DFT results

Compound	Space group	Case	Theory	Result
cubic In2LiPd	Fm-3m	-	r²SCAN	width of the hyperbolic range of photon energy 0.00 eV; chroma C* 8; lightness L* 81; redness a* 0.00; yellowness b* -8; least plasma energy over polarisations 7.05 eV
monoclinic As10P4Sr3	P21/c	start: r²SCAN	GW (G₀W₀@r2SCAN)	theoretical band gap 2.04 eV
trigonal BiCl6SrTl	P3	-	r2SCAN+rVV10	volume 26.1 Å³/atom
cubic ordered Sr0.75Ca0.25Br2	Pm-3m	-	HSE	theoretical least direct gap 5.11 eV
trigonal MgS2Tl2	P-3m1	-	DD-r2SCANH with spin-orbit coupling	excess of the least direct gap over the band gap by DD-r2SCANH 1.18 eV
Pd2CdZn	P4/mmm	-	GGA-PBEsol	theoretical band gap 0.00 eV
SrPt3Si	P4mm	-	r²SCAN	density 12.42 g/cm³; energy above competing phases -49 meV/atom; states at Fermi level 0.18 per eV per atom
CsCuMoSe4	I-4	-	r2SCAN+rVV10	net magnetic moment 0.00 μB/atom
triclinic magnesium indium selenide	P-1	gap: HSE06, wavelength: 1550, thickness: 500	r2SCAN with independent particles and HSE06's gap, at long wavelengths	long-wave refractive index by independent particles 2.49; long-wave birefringence by independent particles 0.067
tetragonal Al5Ca2Si	P4/mmm	-	GGA-PBEsol	net magnetic moment 0.00 μB/atom
orthorhombic CaO6PbTi2	Pmm2	wavelength: 1064	at 1064 nm, r2SCAN carried to HSE06's gap by Miller's rule	phase-matched effective d at 1064 nm in the best direction 11.32 pm/V; phase-matched d²/n³ at 1064 nm 12.72 pm²/V²; powder's d at 1064 nm 10.65 pm/V; largest d for like polarisations at 1064 nm 13.32 pm/V
cubic sodium tetrafluoroborate	F-43m	-	r²SCAN	net magnetic moment 0.00 μB/atom
monoclinic CCa3N	C2/m	-	r2SCAN+rVV10	density 2.13 g/cm³; energy above competing phases 98 meV/atom; cohesive energy 4.39 eV/atom
trigonal C38P7Sr14	P-3	-	r²SCAN	density 3.50 g/cm³; cohesive energy 6.15 eV/atom; states at Fermi level 0.18 per eV per atom
orthorhombic Bi2F7Rb	Pmmn	-	HSE	theoretical least direct gap 5.61 eV; theoretical band gap with spin-orbit coupling 4.86 eV
tetragonal HHf6Tc	I-4m2	-	r²SCAN	net magnetic moment 0.00 μB/atom